Computed values

At the DFT-HSE06 level, In₄BAs₅ in R3m, #160 (remark: doubtful: it includes the strain energy of another functional's geometry) shows a heat of formation of -0.1 eV per atom.

According to WC, NaBiZr2O6 in R3 (remark: doubtful: it includes the strain energy of another functional's geometry) has a heat of formation of -2.7 eV per atom.

At the DFT (LDA) level, Ga₂Ge₂O₇ in Fd3̄m, #227 shows a heat of formation of -1.9 eV per atom.

At the MACE-MPA-0 (machine-learned potential) level, Ru₃Rh₂Ag in P3m1, #156 shows a heat of formation of 0.2 eV per atom.

At the r2SCAN+rVV10 level, Ba₂Ag₃P in Pmm2, #25 (remark: doubtful: it includes the strain energy of another functional's geometry) shows a heat of formation of -0.5 eV per atom.

According to SCAN+rVV10, C15b ZrCu₅ has a heat of formation of -0.2 eV per atom.

At the DFT (LDA) level, Mo₂Si in I4/mcm, #140 shows a heat of formation of -0.3 eV per atom.

At the LAK level, CdAt₂ in I4̄2d, #122 (remark: doubtful: it includes the strain energy of another functional's geometry) shows a heat of formation of -0.9 eV per atom.

At the rev-vdW-DF2 level, AgTaCu₂ in P6̄m2, #187 (remark: doubtful: it includes the strain energy of another functional's geometry) shows a heat of formation of 0.2 eV per atom.

At the TM level, TaRuAl in Cmcm, #63 (remark: doubtful: it includes the strain energy of another functional's geometry) shows a heat of formation of -0.4 eV per atom.

According to optPBE-vdW, Au₂B in P6₃/mmc, #194 has a heat of formation of 0.5 eV per atom.

At the DFT-r2SCAN level, In₄Al₂NAs₅ in Pm, #6 shows a heat of formation of -0.3 eV per atom.

According to PBEsol+D3(BJ), Mg₃HgS₂SeTe in Cm, #8 has a heat of formation of -0.9 eV per atom.

At the DFT-PBEsol level, BaLaGa2Ge2 in P-3m1 shows a heat of formation of -0.7 eV per atom.

According to DFT-HSE06, YAuGe in P6₃mc, #186 has a heat of formation of -0.9 eV per atom.

At the DFT-r2SCAN level, Ca₂AlGaTa₂O₁₀ in C2, #5 shows a heat of formation of -3.1 eV per atom.